- NdZnAsO (P4/nmm), holes: HSE06 largest ratio of power factor to scattering time at room temperature 25 ×10¹⁰ W/(m K² s), largest ratio of power factor to scattering time at 600 K 53 ×10¹⁰ W/(m K² s), largest ratio of power factor to scattering time at 900 K 76 ×10¹⁰ W/(m K² s)
- K2Cu2GeS4 (P2/c), electrons in the conduction band: r2SCAN + spin-orbit coupling (PF/τ)_max (300 K, abs(S) ≥ 100 μV/K) 2.6 ×10¹⁰ W/(m K² s)
- Bi2OSe2 (P4/nmm), hole carriers: r2SCAN + spin-orbit coupling (remark: The undoped crystal's own electrons and holes change the coefficient by 10 μV/K or more up to 10¹⁹ per cm³ at 600 K and up to 10²⁰ at 900 K, and the second set's often at heavier doping and lower temperature too. Those values, of which some even have their sign reversed, hang on the gap, and on giving electrons and holes the same relaxation time. r2SCAN usually makes a gap too narrow. HSE06 gives these bands a gap of 0.48 eV) largest ratio of power factor to scattering time at room temperature 20 ×10¹⁰ W/(m K² s), largest ratio of power factor to scattering time at 600 K 43 ×10¹⁰ W/(m K² s), largest ratio of power factor to scattering time at 900 K 66 ×10¹⁰ W/(m K² s)
- HgAs2O6 (P-31m), hole carriers: HSE06 + spin-orbit coupling largest ratio of power factor to scattering time at room temperature 60 ×10¹⁰ W/(m K² s), largest ratio of power factor to scattering time at 600 K 100 ×10¹⁰ W/(m K² s), largest ratio of power factor to scattering time at 900 K 130 ×10¹⁰ W/(m K² s)